Q: What does r²SCAN+rVV10 give for BaNbO3 (110) deposited on β-W (110)?
A: The separation work is 2.27 J/m^2, the closest atomic contact across the interface is 1.97 Å and the CPD is -1.72 eV.

Q: What does r²SCAN+rVV10 give for TiN (001) in contact with TiB (101) (FeB structure)?
A: The ideal work of separation (W_sep) is 2.48 J/m^2, the min(W_sep, 2γ_metal) is 2.48 J/m^2, the contact angle θ is 67 deg and the vertical distance across the interface is 1.92 Å.

Task: estimate the r²SCAN+rVV10 result for MgAg (100) deposited on TiAl3 (112).
Answer: separation work 2.33 J/m^2, closest atomic contact across the interface 2.58 Å and CPD -0.02 eV

Task: estimate the r²SCAN+rVV10 result for In (101) in contact with ZrO2 (210) (polar orthorhombic hafnia structure) (remark: this method failed a lab check: a work of adhesion's change between two substrates).
Answer: ideal work of separation (W_sep) 0.71 J/m^2, min(W_sep, 2γ_metal) 0.71 J/m^2 and contact angle θ 68 deg

Q: What does r²SCAN+rVV10 give for LiAlGe (110) deposited on Zn2SnO4 (010) [spinel (110)]?
A: The separation work is 2.77 J/m^2, the closest atomic contact across the interface is 1.78 Å and the interface dipole barrier is -0.16 eV.

Task: estimate the r²SCAN+rVV10 result for I4/mmm Pa(110) on Cmcm ZrSi(010).
Answer: separation work 3.31 J/m^2, closest atomic contact across the interface 2.83 Å and CPD -0.81 eV

Task: estimate the r²SCAN+rVV10 result for R-3m AgInO2(01-12) on Fm-3m MgO(100).
Answer: separation work 0.92 J/m^2, closest atomic contact across the interface 2.15 Å and interface dipole barrier 0.83 eV

Q: What does r²SCAN+rVV10 give for Li (110) in contact with Si3N4 (0001) (α-silicon nitride structure) (remark: this method failed its lab check)?
A: The ideal work of separation (W_sep) is 1.93 J/m^2, the min(W_sep, 2γ_metal) is 1.10 J/m^2 and the contact angle θ is 0 deg.

Q: What does r²SCAN+rVV10 give for Pb3O4 (100) deposited on rhombohedral BaTiO3 (11-20)?
A: The separation work is 1.01 J/m^2, the closest atomic contact across the interface is 2.03 Å and the interface dipole barrier is 0.13 eV.

Q: What does r²SCAN+rVV10 give for MgPd (111) deposited on InSe (0001) (P-6m2) (remark: this method failed a lab check: work of separation)?
A: The separation work is 0.78 J/m^2.

Task: estimate the r²SCAN+rVV10 result for Ti3Al (0001) deposited on Pm (0001).
Answer: separation work 2.94 J/m^2, closest atomic contact across the interface 2.92 Å and CPD 1.05 eV

Task: estimate the r²SCAN+rVV10 result for P42/mnm MoO2(100) on C2/c CaGa4O7(100) (remark: this method failed a lab check: work of separation).
Answer: separation work 1.83 J/m^2

Q: What does r²SCAN+rVV10 give for P63/mmc Mg(10-10) on R-3c GaF3(01-12) (remark: this method failed a lab check: work of separation)?
A: The separation work is 1.82 J/m^2.

Q: What does r²SCAN+rVV10 give for MoSe2 (0001) deposited on AgBr (100)?
A: The separation work is 0.40 J/m^2, the closest atomic contact across the interface is 3.38 Å and the interface dipole barrier is -0.31 eV.

Task: estimate the r²SCAN+rVV10 result for ZnSnAs2 (110) deposited on InGaAs2 (100) [zincblende (110)].
Answer: separation work 1.55 J/m^2, minimum atom–atom separation across the interface 2.44 Å and interface dipole potential step -0.05 eV

Task: estimate the r²SCAN+rVV10 result for Ag (111) in contact with Al2O3 (0001) (corundum structure) (remark: this method failed a lab check: a work of adhesion's change between two substrates).
Answer: ideal work of separation (W_sep) 0.91 J/m^2, min(W_sep, 2γ_metal) 0.91 J/m^2 and contact angle θ 105 deg
Experimentally, Ag on Al2O3 has a work of adhesion of 0.435 J/m² (polycrystal, solid metal, sintered at 700 C in H2).

Task: estimate the r²SCAN+rVV10 result for LaMg (100) deposited on hexagonal Co (10-10).
Answer: separation work 3.07 J/m^2, closest atomic contact across the interface 2.74 Å and CPD -2.31 eV

Task: estimate the r²SCAN+rVV10 result for Pbam PbZrO3(001) on R3m BaTiO3(11-20).
Answer: separation work 1.21 J/m^2, closest atomic contact across the interface 2.10 Å and interface dipole barrier 0.66 eV

Q: What does r²SCAN+rVV10 give for FeSn2 (100) deposited on RbTbSe2 (10-11) (remark: this method failed a lab check: work of separation)?
A: The separation work is 0.89 J/m^2.

Task: estimate the r²SCAN+rVV10 result for Pm-3m Ca3BiN(110) on Pbam PbZrO3(100).
Answer: separation work 2.09 J/m^2, closest atomic contact across the interface 2.10 Å and interface dipole barrier -1.27 eV

Q: What does r²SCAN+rVV10 give for Co (0001) in contact with SrHfO3 (001) (orthorhombic perovskite structure) (remark: this method failed a lab check: a work of adhesion's change between two substrates)?
A: The ideal work of separation (W_sep) is 1.53 J/m^2, the min(W_sep, 2γ_metal) is 1.53 J/m^2 and the contact angle θ is 114 deg.

Task: estimate the r²SCAN+rVV10 result for CdCN2 (01-12) deposited on MoSe2 (0001).
Answer: separation work 0.38 J/m^2, closest atomic contact across the interface 3.11 Å and interface dipole barrier 0.22 eV

Task: estimate the r²SCAN+rVV10 result for LaFeO3 (110) deposited on BeO (0001)A.
Answer: separation work 2.31 J/m^2, closest atomic contact across the interface 1.51 Å and interface dipole barrier 0.62 eV

Q: What does r²SCAN+rVV10 give for PtAl (100) deposited on Ta3I7 (001) (remark: this method failed a lab check: work of separation)?
A: The separation work is 0.33 J/m^2.

Task: estimate the r²SCAN+rVV10 result for Fm-3m ZrC(100) on Pm-3m PdCu3(100).
Answer: separation work 2.48 J/m^2, closest atomic contact across the interface 2.01 Å and CPD -1.07 eV

Task: estimate the r²SCAN+rVV10 result for LaPt2 (111) deposited on BaNiO3 (10-10) (remark: this method failed a lab check: work of separation).
Answer: separation work 3.53 J/m^2

Q: What does r²SCAN+rVV10 give for Fe (110) deposited on CaAg (001)?
A: The separation work is 2.48 J/m^2, the closest atomic contact across the interface is 2.63 Å and the CPD is 1.87 eV.

Task: estimate the r²SCAN+rVV10 result for Ta2C (01-11) deposited on CaF2 (110) (remark: this method failed a lab check: work of separation).
Answer: separation work 1.01 J/m^2

Q: What does r²SCAN+rVV10 give for ScAl3N4 (010) [wurtzite (11-20)] deposited on NiPS3 (001)?
A: The separation work is 0.40 J/m^2, the closest atomic contact across the interface is 2.94 Å and the interface dipole barrier is -0.12 eV.

Task: estimate the r²SCAN+rVV10 result for Si (100) deposited on CaSb2O6 (10-12).
Answer: separation work 2.16 J/m^2, closest atomic contact across the interface 1.68 Å and interface dipole barrier 0.73 eV

Task: estimate the r²SCAN+rVV10 result for Fm-3m LaS(100) on P63/mmc V2GaC(0001).
Answer: separation work 2.12 J/m^2, closest atomic contact across the interface 2.46 Å and CPD -2.90 eV

Q: What does r²SCAN+rVV10 give for Al (111) deposited on GaSb (110) (remark: this method failed a lab check: work of separation)?
A: The separation work is 0.88 J/m^2.